Calculated properties

Compound  Space group  System  Method  Remark  Result
the reaction Al(CH3)Cl* → Al(CH3)* + Cl* on Ru(0001)  -  -  RPBE//rev-vdW-DF2  -  energy barrier for the surface reaction from the adsorbed initial state 0.04 eV
dititanium nitride  #136  Sn-for-Ti substitution  r²SCAN  not checked against measurements  heat of solution of tin (references: bulk Sn and bulk Ti) 4.04 eV
a-SiO2 with an OH site density of 4.1 sites/nm²  -  H2 adsorbed on a full inhibitor layer of methanesulfonic acid (bound by MeSO3H + OH* → CH3SO3* + H2O; 3.4 per nm²), slab cell with a surface area of 1.45 nm²  rev-vdW-DF2//r2SCAN+rVV10  r2SCAN+rVV10 missed its lab check on layers' densities and losses; one patch of a glass that a learned potential made; the slab has a lower form  E_ads of the molecule (negative = bound) -0.11 eV
niobium  #229  substitutional Mo  RPBE + defect scattering theory  -  dilute-limit defect resistivity per at.% 0.458 μΩ cm per at.%
amorphous mixed oxide of indium, gallium and zinc in the atomic proportions 3:1:2  -  In atom (bonded to 5 O and 1 H; to 6 O without the defect; 2.32 Å from the defect) at an O vacancy holding two H (charge +2; as one H on metal and a hydroxyl; the missing O was bonded to 4 In; nearest metals In at 2.0 Å, In at 2.2 Å, In at 2.3 Å, In at 2.5 Å and Ga at 3.5 Å)  r²SCAN  not checked against measurements; a learned potential made the glass; includes a lasting rearrangement of the glass; without the cell's charged background, about 0.2 eV higher per unit of positive charge; with the core hole its sign may differ  In 1s BE shift (initial state only) vs. mean In BE of the defect-free film 0.70 eV; In 1s binding energy shift without final-state effects, relative to the same atom in the absence of the defect 0.37 eV
Al2O3 (amorphous, 7.2 surface OH per nm²)  -  surface Al atom (bonded to 5 O, and to S of the adsorbate; 2.0 Å below the adsorbate-free surface's top heavy atom) beside intact adsorbed MeSH, areal coverage of 0.90 per square nanometer  PBEsol ΔSCF on r2SCAN+rVV10 geometries  its lab check passed, but had no case like this; one small patch, and a learned potential made the glass; the surface is metastable, as it has a lower form  Al 2p3/2 chemical shift referenced to the substrate's own Al 2p3/2 line 0.59 eV
aqueous Ge-O scission with H2O2 as the etching species (no O-O cleavage, Ge(OH)F2-OGe(OH)3 cluster for GeO2)  -  associative attack at 1 molar etchant, with 3 more water molecules included explicitly  LC-ωPBE-D3(BJ)/SMD//B3LYP-D4  this method missed its lab check  G(INT3, adduct) − G(separated reactants) at 25 °C 20.3 kJ mol⁻¹; ΔG‡ of TS4 (H transfer) measured from the separated reactants at 25 °C 24.9 kJ mol⁻¹; G(INT4, adduct) − G(separated reactants) at 25 °C 21.8 kJ mol⁻¹; ΔG(TS5, Ge-O breaking) at 25 °C relative to separated reactants 35.8 kJ mol⁻¹; relative free energy of the product complex (PC) at 25 °C, with the sum of the isolated reactants set to zero 21.1 kJ mol⁻¹
isolated neutral As–Pt diatomic system  -  b = 0 trajectory on the lowest electronic state found, as a function of relative translational energy  scalar-relativistic ωB97M-V  not checked against measurements; lacks spin-orbit coupling, which matters here  distance of closest approach at 1 eV 1.751 Å; distance of closest approach at 3 eV 1.692 Å; distance of closest approach at 10 eV 1.564 Å; distance of closest approach at 30 eV 1.385 Å; distance of closest approach at 100 eV 1.149 Å